Calculated properties

amorphous Si3N4 with 4.3 NH2 and 4.3 NH per nm², etch step (*N)3Si(NH2) + HF(g) + H2O(g) → (*N)2SiF(NH2) + *NH + H2O(g) (HF breaking the Si-N back bond, with H2O as the proton's relay), at the Si that starts bonded to N at 1.73, N at 1.73, N at 1.79 and N at 1.79 Å, whose 1.79 Å bond breaks, 1.16 nm² cell
functional: HSE06-D3(BJ)//r2SCAN+rVV10
remark: its edge-sharing tetrahedra may be unusually reactive; one patch of a glass that a learned potential made; one site of one small amorphous model; the surface is metastable, as it has a lower form
calculated E$_g$ (thin slab with surface states, after the step, any gaseous product desorbed): 4.47 eV
vacuum-aligned highest occupied level of the product slab, free of gaseous products: -5.39 eV
lowest unoccupied orbital energy ε$_{LUMO}$ of the slab relative to E$_{vac}$ (post-step, any volatile product removed): -0.92 eV

amorphous multicomponent oxide with In, Ga and Zn cations in a mole ratio of 1:2:1, O atom (bonded to 4 Ga; to 3 Ga without the defect; 3.43 Å from the defect) at an O vacancy (charge +2; the missing O was bonded to 2 Ga and 1 Zn; nearest metals Zn at 2.2 Å, Ga at 2.3 Å, Ga at 2.6 Å, Zn at 3.3 Å and Zn at 3.5 Å)
functional: LAK on r2SCAN geometries
remark: such values missed their lab check; a learned potential made the glass
¹⁷O quadrupole coupling constant (C_Q): 3.66 MHz

gaseous Si(nPr)Cl3, name: trichloro(propyl)silane
functional: PBE0-D3(BJ)//ωB97X-D3(BJ)
remark: this method's mean absolute error is over its lab check's limit
adiabatic electron affinity EA_ad: 0.38 eV

gas-phase oxidative addition of H$_2$O to RhCl(CO)$_2$ to form RhH(OH)Cl(CO)$_2$
functional: transition-state theory with Eckart tunneling on PW6B95-D3(BJ)//ωB97X-D3(BJ)
remark: the same calculation in ωB97M-V missed its lab check on rates; may be far slower at low pressure
log10 rate constant (cm3 molecule-1 s-1, 100 °C, high-P limit): -24.7
log10 rate constant (cm3 molecule-1 s-1, 200 °C, high-P limit): -22.4
log10 rate constant (cm3 molecule-1 s-1, 300 °C, high-P limit): -20.8
log10 rate constant (cm3 molecule-1 s-1, 400 °C, high-P limit): -19.7

HfO$_2$($\bar{1}$11) (monoclinic, hydroxylated, terminal OH 2.3/nm², bridging OH 2.3/nm², H$_2$O 2.3/nm²), band of the bend of OH bonded to two Hf (the higher in wavenumber of 2 such; 3 modes per cell), in-plane cell area of 1.3 nm²
functional: rev-vdW-DF2
remark: such values missed their lab check in r2SCAN+rVV10
intensity-weighted band centre (harmonic): 923 cm-1

gaseous Hf(O)H2, name: dihydridooxohafnium
functional: ωB97M-V without VV10//ωB97X-D3(BJ)
molecular dipole moment: 5.48 D

a-SiO$_2$ (4.1 OH/nm²), C atom (in a molecule with no bond to the surface; bonded to H and 2 C) of intact adsorbed acetylacetone (enol), at a coverage of 0.69/nm²
functional: PBEsol ΔSCF on r2SCAN+rVV10 geometries
remark: not checked against measurements; one small patch, and a learned potential made the glass; the surface is metastable, as it has a lower form
C 1s binding energy shift relative to C bonded to H and 2 C in gas-phase acetylacetone: -0.15 eV

adsorbed CH$_3$CNCH$_2$ on Ni/Si-terminated NiSi(111)
functional: rev-vdW-DF2
remark: this method missed its lab check
E$_f$ [CH$_4$(g)/NH$_3$(g)/H$_2$(g) reference]: 2.49 eV

perovskite-phase KTaO$_3$, (001) film, biaxial ε$_∥$ = +2%, SG Amm2, pc axes a ≤ b
functional: DFT (LDA)
remark: the same calculation in PBEsol on the r2SCAN+rVV10 structure missed its lab check
high-frequency dielectric constant along a: 5.14
relative permittivity at optical frequencies for E ∥ b: 5.14
optical dielectric constant along the c axis: 5.34

4H-SiC (P63mc) with P on 2.08% of the Si sites (1.0×10²¹ cm⁻³), periodic array of neutral dopants, site beside 4 C (quasi-cubic), at the undoped r2SCAN lattice, site symmetry 3m, no spin-orbit coupling
functional: TASK on r2SCAN geometries
remark: not checked against measurements; another form is close in energy, and other methods may prefer it
free-electron count per dopant: 1

amorphous multicomponent oxide with In, Ga and Zn cations in a mole ratio of 10:1:1, O atom (bonded to 3 In; 3.57 Å from the defect) at interstitial H (charge -1; as a hydroxyl; nearest metals In at 2.4 Å, In at 2.5 Å, In at 2.6 Å, In at 2.9 Å and In at 3.1 Å)
functional: HSE06 on r2SCAN geometries
remark: such values missed their lab check; a learned potential made the glass; it may ionize in a larger cell; metals trap two of the electrons, and in HSE06 such forms are almost never as stable as charge +1
¹⁷O quadrupole coupling constant (C_Q): 5.40 MHz

atomic N coadsorbed with 9.8 preadsorbed CH per nm² on Ru(0001), in-plane cell area 1.02 nm²
functional: rev-vdW-DF2
shortest N-Ru distance (adsorbate N, surface Ru): 1.89 Å

bare C54-phase TiSi$_2$(001), full inhibitor layer of butylphosphonic acid (bound by BuPO3H2 → PC4H10O3* + H*), inhibitor coverage 3.8 nm⁻² (molecules), 1.57 nm² cell
functional: rev-vdW-DF2//r2SCAN+rVV10
remark: r2SCAN+rVV10 missed its lab check on layers' densities and losses; sensitive to the site; the slab has a lower form
layer-averaged reaction energy per molecule: -2.89 eV
ΔE$_r$ of re-attaching the weakest-held molecule: -2.20 eV

amorphous In-Ga-Zn oxide (In:Ga:Zn = 2:1:2), Zn atom (bonded to 4 O; to 5 O without the defect; 3.54 Å from the defect) at an O vacancy holding one H (charge -1; as H on metal; the missing O was bonded to 2 In, 1 Ga and 1 Zn; nearest metals Zn at 1.9 Å, In at 2.0 Å, In at 2.5 Å, Ga at 2.6 Å and Zn at 3.2 Å)
functional: LAK on r2SCAN geometries
remark: such values missed their lab check; a learned potential made the glass; metals trap two of the electrons, and in HSE06 such forms are almost never as stable as charge +1
QCC C_Q for Zn-67: 26.8 MHz

gaseous Nb(OMe)⁺, cation of: methoxoniobium
functional: ωB97M-V//ωB97X-D3(BJ)
multiplicity of the electronic ground state: 4

Ni (space group Fm$\bar{3}$m), diffusion of interstitial nitrogen, ferromagnetic host, exposed to NH$_3$ and H$_2$ at 1 bar each, treated as a dilute solid solution with no compound precipitation
functional: PBEsol + harmonic transition-state theory on rescaled RPBE geometries and vibrations
remark: the same calculation in RPBE missed its lab check on diffusivities
log10 permeability in atoms/(m·s) at 100 °C: -13.5
log10 permeability in atoms/(m·s) at 400 °C: 3.2
log10 permeability in atoms/(m·s) at 800 °C: 11.1